At the harmonic transition-state theory on optB88-vdW//rev-vdW-DF2 level, the elementary step Si2H6* → SiH3SiH2* + H* on Cl-covered Rh(111) with 4.0 preadsorbed Cl atoms per nm² (simulation cell of 1.01 nm² in the surface plane) (remark: the same calculation in rev-vdW-DF2 missed its lab check on clean surfaces' barriers; it may split as it lands; the saddle is mainly another motion than the bond's breaking) shows a log10 of the forward rate coefficient in s⁻¹ at 200 °C of 11.2, a log10 of the forward rate coefficient in s⁻¹ at 300 °C of 11.3 and a log10 of the forward rate coefficient in s⁻¹ at 400 °C of 11.3.

According to harmonic transition-state theory on RPBE//rev-vdW-DF2, the elementary step MoCl4* → MoCl3* + Cl* on O-covered Mo(110) with 6.2 preadsorbed O atoms per nm² (simulation cell of 1.12 nm² in the surface plane) (remark: the layer rearranges into a higher form than its reference, and a lower one may exist; it may split as it lands; may be too fast, as any rise to the separated fragments isn't counted) has a log10 of the forward rate coefficient in s⁻¹ at 200 °C of 7.7, a log10 of the forward rate coefficient in s⁻¹ at 300 °C of 8.6 and a log10 of the forward rate coefficient in s⁻¹ at 400 °C of 9.2.

At the harmonic transition-state theory on r2SCAN+rVV10//rev-vdW-DF2 level, the surface step Ta(CH3O)5* + H* ⟶ Ta(CH3O)4* + CH3OH* on TaSi2(10-12) terminated by Si (remark: the same calculation in rev-vdW-DF2 missed its lab check on barriers; the saddle is only one stage's, and another may be higher; DFT didn't follow the whole path) shows a log10 k_fwd (s⁻¹ per site, unit coverages) at 200 °C of -5.6, a log10 k_fwd (s⁻¹ per site, unit coverages) at 300 °C of -2.4, a log10 k_fwd (s⁻¹ per site, unit coverages) at 400 °C of -0.2 and a log10 of the site-normalized backward rate constant in s⁻¹ at unit coverages, 300 °C of 0.0.

According to harmonic transition-state theory on rev-vdW-DF2, Si(CH3)2(OC(CH3)(CHC(CH3)(O)))* → acac* + Si(CH3)2* on Ru(0001) (acac: acetylacetonate) (remark: this method missed its lab check on barriers) has a log10 of the forward rate coefficient in s⁻¹ at 200 °C of 8.6, a log10 of the forward rate coefficient in s⁻¹ at 300 °C of 9.4, a log10 of the forward rate coefficient in s⁻¹ at 400 °C of 10.0 and a log10 of the site-normalized backward rate constant in s⁻¹ at unit coverages, 300 °C of 9.1.

According to harmonic transition-state theory on RPBE//rev-vdW-DF2, CH3NH* → CH3N* + H* on Al/Ir-terminated IrAl(110) has a log10 of the forward rate coefficient in s⁻¹ at 200 °C of 5.4, a log10 of the forward rate coefficient in s⁻¹ at 300 °C of 6.9, a log10 of the forward rate coefficient in s⁻¹ at 400 °C of 7.9 and a log10 of the site-normalized backward rate constant in s⁻¹ at unit coverages, 300 °C of 3.7.

At the harmonic transition-state theory on RPBE//rev-vdW-DF2 level, the reaction SiClN(CH3)2* → N(CH3)2* + SiCl* on Ni-terminated δ-Ni2Si(100) (axes b < a < c) shows a log10 of the forward rate coefficient in s⁻¹ at 200 °C of 1.9, a log10 of the forward rate coefficient in s⁻¹ at 300 °C of 3.9, a log10 of the forward rate coefficient in s⁻¹ at 400 °C of 5.3 and a log10 of the site-normalized backward rate constant in s⁻¹ at unit coverages, 300 °C of 5.4.

According to harmonic transition-state theory on rev-vdW-DF2, the reaction Ti(N(CH3)2)2* → Ti(N(CH3)2)* + N(CH3)2* on Si-terminated C49-TiSi2(021) (axes a < c < b) (remark: this method missed its lab check on barriers) has a log10 of the forward rate coefficient in s⁻¹ at 200 °C of 9.6, a log10 of the forward rate coefficient in s⁻¹ at 300 °C of 10.2, a log10 of the forward rate coefficient in s⁻¹ at 400 °C of 10.7 and a log10 of the site-normalized backward rate constant in s⁻¹ at unit coverages, 300 °C of 7.4.

According to harmonic transition-state theory on RPBE//rev-vdW-DF2, the reaction Co(Cp)* + H* → Co* + CpH* on Co/Si-terminated CoSi(100) (remark: the saddle is only one stage's, and another may be higher; DFT didn't follow the whole path) has a log10 k_fwd (s⁻¹ per site, unit coverages) at 200 °C of -21.7, a log10 k_fwd (s⁻¹ per site, unit coverages) at 300 °C of -15.8, a log10 k_fwd (s⁻¹ per site, unit coverages) at 400 °C of -11.7 and a log10 of the site-normalized backward rate constant in s⁻¹ at unit coverages, 300 °C of -0.9.

At the harmonic transition-state theory on r2SCAN+rVV10//rev-vdW-DF2 level, the reaction Mo((CH3)3CN)(N(CH3)2)* → Mo((CH3)3CN)* + N(CH3)2* on Si-terminated Mo5Si3(110) (remark: the same calculation in rev-vdW-DF2 missed its lab check on barriers; a ligand is bound by another atom than usual; the barrier may be too low, as DFT didn't follow the whole path) shows a log10 of the forward rate coefficient in s⁻¹ at 200 °C of 3.5, a log10 of the forward rate coefficient in s⁻¹ at 300 °C of 5.3 and a log10 of the forward rate coefficient in s⁻¹ at 400 °C of 6.6.

At the harmonic transition-state theory on r2SCAN+rVV10//rev-vdW-DF2 level, CH3CN* → CH2CN* + H* on Al/Co-terminated CoAl(110) (remark: the same calculation in rev-vdW-DF2 missed its lab check on barriers; the slab's lower magnetic state isn't used) shows a log10 of the forward rate coefficient in s⁻¹ at 200 °C of -1.7, a log10 of the forward rate coefficient in s⁻¹ at 300 °C of 0.8, a log10 of the forward rate coefficient in s⁻¹ at 400 °C of 2.6, a log10 of the site-normalized backward rate constant in s⁻¹ at unit coverages, 300 °C of 3.6 and a log10 of the reactive sticking probability at 300 °C of 0.0.

At the harmonic transition-state theory on optB88-vdW//rev-vdW-DF2 level, the reaction C2H6* → C2H5* + H* on N-terminated ε-TaN(10-11) (remark: the same calculation in rev-vdW-DF2 missed its lab check on barriers) shows a log10 of the forward rate coefficient in s⁻¹ at 200 °C of 9.9, a log10 of the forward rate coefficient in s⁻¹ at 300 °C of 10.4, a log10 of the forward rate coefficient in s⁻¹ at 400 °C of 10.7, a log10 of the site-normalized backward rate constant in s⁻¹ at unit coverages, 300 °C of 2.6 and a log10 of the reactive sticking probability at 300 °C of -0.2.

At the harmonic transition-state theory on r2SCAN+rVV10//rev-vdW-DF2 level, loss of one O atom from adsorbed CH3O to the surface, forming CH3* and O*, on Si-terminated MoSi2(112) in the tetragonal phase (remark: the same calculation in rev-vdW-DF2 missed its lab check on barriers) shows a log10 of the forward rate coefficient in s⁻¹ at 200 °C of -6.2, a log10 of the forward rate coefficient in s⁻¹ at 300 °C of -2.7, a log10 of the forward rate coefficient in s⁻¹ at 400 °C of -0.2 and a log10 of the site-normalized backward rate constant in s⁻¹ at unit coverages, 300 °C of -11.6.

At the harmonic transition-state theory on rev-vdW-DF2 level, the surface reaction SiHF2* → SiF2* + H* on the Si-terminated PtSi(011) surface (axes b < a < c) (remark: this method missed its lab check on barriers) shows a log10 of the forward rate coefficient in s⁻¹ at 200 °C of 8.0, a log10 of the forward rate coefficient in s⁻¹ at 300 °C of 8.7, a log10 of the forward rate coefficient in s⁻¹ at 400 °C of 9.2 and a log10 of the site-normalized backward rate constant in s⁻¹ at unit coverages, 300 °C of 6.1.

At the harmonic transition-state theory on r2SCAN+rVV10//rev-vdW-DF2 level, cyclo[CCH2CH2CHCHCH2CH2CH]_ad + O_ad → cyclo[CCH2CH2CHCCH2CH2CH]_ad + OH_ad on the (111) surface of Ir (remark: the same calculation in rev-vdW-DF2 missed its lab check on barriers) shows a log10 k_fwd (s⁻¹ per site, unit coverages) at 200 °C of 0.1, a log10 k_fwd (s⁻¹ per site, unit coverages) at 300 °C of 2.5, a log10 k_fwd (s⁻¹ per site, unit coverages) at 400 °C of 4.1 and a log10 of the site-normalized backward rate constant in s⁻¹ at unit coverages, 300 °C of -0.5.

According to harmonic transition-state theory on rev-vdW-DF2, the decomposition of surface-bound C2H2 to 2 surface-bound CH fragments on aluminum/nickel-terminated NiAl(110) (remark: this method missed its lab check on barriers) has a log10 of the forward rate coefficient in s⁻¹ at 200 °C of -2.1, a log10 of the forward rate coefficient in s⁻¹ at 300 °C of 0.6, a log10 of the forward rate coefficient in s⁻¹ at 400 °C of 2.5, a log10 of the site-normalized backward rate constant in s⁻¹ at unit coverages, 300 °C of 4.4 and a log10 of the reactive sticking probability at 300 °C of 0.0.

At the harmonic transition-state theory on r2SCAN+rVV10//rev-vdW-DF2 level, the reaction Co(C2H5)Cl* + H* → CoCl* + C2H6* on Co(0001) (remark: the same calculation in rev-vdW-DF2 missed its lab check on barriers; the saddle is only one stage's, and another may be higher; DFT didn't follow the whole path) shows a log10 k_fwd (s⁻¹ per site, unit coverages) at 200 °C of 3.3, a log10 k_fwd (s⁻¹ per site, unit coverages) at 300 °C of 5.1, a log10 k_fwd (s⁻¹ per site, unit coverages) at 400 °C of 6.4 and a log10 of the site-normalized backward rate constant in s⁻¹ at unit coverages, 300 °C of 5.9.

At the harmonic transition-state theory on RPBE//rev-vdW-DF2 level, the reaction ScCpCl* → Sc(Cp)* + Cl* on Al/Sc-terminated Al3Sc(111) (remark: the saddle has no imaginary mode on a rigid slab) shows a log10 of the forward rate coefficient in s⁻¹ at 200 °C of 3.9, a log10 of the forward rate coefficient in s⁻¹ at 300 °C of 5.4, a log10 of the forward rate coefficient in s⁻¹ at 400 °C of 6.5 and a log10 of the site-normalized backward rate constant in s⁻¹ at unit coverages, 300 °C of 12.0.

At the harmonic transition-state theory on r2SCAN+rVV10//rev-vdW-DF2 level, the reaction W((CH3)3CN)* → W(CH3C(CH2)(CH3)N)* + H* on W(110) (remark: the same calculation in rev-vdW-DF2 missed its lab check on barriers; a bond is so stretched that an adsorbate may be little more than its pieces; a ligand is bound by another atom than usual; the barrier may be far too high, as the path may not begin at the reactant's lowest pose) shows a log10 of the forward rate coefficient in s⁻¹ at 200 °C of 0.3, a log10 of the forward rate coefficient in s⁻¹ at 300 °C of 2.5 and a log10 of the forward rate coefficient in s⁻¹ at 400 °C of 4.1.

At the harmonic transition-state theory on rev-vdW-DF2 level, the reaction CH2C(CH2)C(CH)CH* → CH2C(CH2)CCH* + CH* on Ru/Si-terminated CsCl-type RuSi(110) (remark: this method missed its lab check on barriers; the surface itself rearranges) shows a log10 of the forward rate coefficient in s⁻¹ at 200 °C of 1.2, a log10 of the forward rate coefficient in s⁻¹ at 300 °C of 3.3, a log10 of the forward rate coefficient in s⁻¹ at 400 °C of 4.9 and a log10 of the site-normalized backward rate constant in s⁻¹ at unit coverages, 300 °C of 7.4.

At the harmonic transition-state theory on r2SCAN+rVV10//rev-vdW-DF2 level, isomerization of the cyclic adsorbate cyclo[CH(O)CHCHCHCH]* to ring-opened CHCHCHCHCHO* on Cu(111) (remark: the same calculation in rev-vdW-DF2 missed its lab check on barriers) shows a log10 of the forward rate coefficient in s⁻¹ at 200 °C of 5.5, a log10 of the forward rate coefficient in s⁻¹ at 300 °C of 6.8, a log10 of the forward rate coefficient in s⁻¹ at 400 °C of 7.8 and a log10 of the reverse rate constant in s⁻¹ at 300 °C of 6.4.

At the harmonic transition-state theory on rev-vdW-DF2 level, SiCl* + H* → HCl* + Si* on the silicon-terminated (110) surface of Mo3Si (remark: this method missed its lab check on barriers; only an estimate, as no saddle converged) shows a log10 k_fwd (s⁻¹ per site, unit coverages) at 200 °C of 2.9, a log10 k_fwd (s⁻¹ per site, unit coverages) at 300 °C of 4.9, a log10 k_fwd (s⁻¹ per site, unit coverages) at 400 °C of 6.2 and a log10 of the site-normalized backward rate constant in s⁻¹ at unit coverages, 300 °C of 9.9.

According to harmonic transition-state theory on optB88-vdW//rev-vdW-DF2, the reaction Mo((CH3)3CN)(NH2)* → Mo((CH3)3CN)* + NH2* on Mo/N-terminated β-Mo2N(001) (remark: the same calculation in rev-vdW-DF2 missed its lab check on barriers; the program warned about an electronic state) has a log10 of the forward rate coefficient in s⁻¹ at 200 °C of -0.7, a log10 of the forward rate coefficient in s⁻¹ at 300 °C of 1.7, a log10 of the forward rate coefficient in s⁻¹ at 400 °C of 3.5 and a log10 of the site-normalized backward rate constant in s⁻¹ at unit coverages, 300 °C of 11.4.

According to harmonic transition-state theory on RPBE//rev-vdW-DF2, the step in which adsorbed Al(C2H5)3F and adsorbed TaF4 react to give adsorbed Al(C2H5)2F and adsorbed Ta(C2H5)F4 on Al-terminated Al3Ta(110) (remark: the saddle is only one stage's, and another may be higher; DFT didn't follow the whole path) has a log10 k_fwd (s⁻¹ per site, unit coverages) at 200 °C of 3.2, a log10 k_fwd (s⁻¹ per site, unit coverages) at 300 °C of 4.8, a log10 k_fwd (s⁻¹ per site, unit coverages) at 400 °C of 5.9 and a log10 of the site-normalized backward rate constant in s⁻¹ at unit coverages, 300 °C of 7.5.

At the harmonic transition-state theory on r2SCAN+rVV10//rev-vdW-DF2 level, the surface reaction Al(CH3CH(CH2)CH3)2(acac)(ads) → Al(CH3CH(CH2)CH3)2(ads) + acac(ads) on Al/Rh-terminated RhAl(110) (acac: acetylacetonate) (remark: the same calculation in rev-vdW-DF2 missed its lab check on barriers; the barrier may be too low, as DFT didn't follow the whole path; DFT didn't follow the whole path) shows a log10 of the forward rate coefficient in s⁻¹ at 200 °C of 3.1, a log10 of the forward rate coefficient in s⁻¹ at 300 °C of 5.4, a log10 of the forward rate coefficient in s⁻¹ at 400 °C of 7.0, a log10 of the site-normalized backward rate constant in s⁻¹ at unit coverages, 300 °C of 7.4 and a log10 of the reactive sticking probability at 300 °C of 0.0.